DFT results

With r²SCAN on r²SCAN+rVV10 geometries, we obtain for one Ar atom in a-GeS2 (guest in the most stable position of one cell, its centre 3.35 Å from the nearest atom of the empty glass, nearest guest–host pair Ar–S at 3.40 Å) (remark: not checked against measurements; a learned potential made the glass) a solution energy (from the free gas, negative if bound) of 0.00 eV.
With r²SCAN+rVV10, we obtain for Si(nPr)(OMe)3 adsorbed on bare TiN(100) (coverage 0.56 × 10¹⁴ cm⁻², molecular state) (remark: this method missed its lab check) an adsorption energy (negative if bound) of -2.28 eV.